compound	case	theory	remark	reverse activation barrier from the separately adsorbed products [eV]
elementary step H2O2* + O* ⟶ OOH* + OH* on O-precovered Mo(110) at 10.7 O per nm²	1.12 nm² cell	r2SCAN+rVV10//rev-vdW-DF2	the same calculation in rev-vdW-DF2 missed its lab check on clean surfaces' barriers; a bond is so stretched that an adsorbate may be little more than its pieces; a pose with a barely broken bond is lower; includes a transfer of charge that depends on the cell, and is probably overstated; an adsorbed state may be short-lived; the layer has a lower arrangement that the search missed; the layer rearranges into a higher form than its reference, and a lower one may exist; only an estimate, as no saddle converged	1.14